{"formula": "NaUPd6", "sg": "P4/mmm", "xc": "r2SCAN meta-GGA", "atomic volume [Å3/atom]": 16.7}
{"formula": "La3BiPN", "sg": "P21/m", "xc": "r2SCAN+rVV10", "atomic volume [Å3/atom]": 30.6}
{"formula": "MnZn2", "sg": "P6/mmm", "xc": "r2SCAN meta-GGA", "atomic volume [Å3/atom]": 14.3}
{"formula": "Ni3Pd5", "sg": "P4/mmm", "xc": "r2SCAN meta-GGA", "atomic volume [Å3/atom]": 13.5}
{"formula": "ScHf3Zn4", "sg": "Pmmm", "xc": "r2SCAN meta-GGA", "atomic volume [Å3/atom]": 17.8}
{"formula": "RbAmO2", "sg": "P63/mmc", "xc": "r2SCAN meta-GGA", "atomic volume [Å3/atom]": 18.4}
{"formula": "MgIrBi", "sg": "F-43m", "xc": "r2SCAN meta-GGA", "atomic volume [Å3/atom]": 21.8}
{"formula": "ZnIn2Ga", "sg": "R3m", "xc": "r2SCAN meta-GGA", "atomic volume [Å3/atom]": 22.6}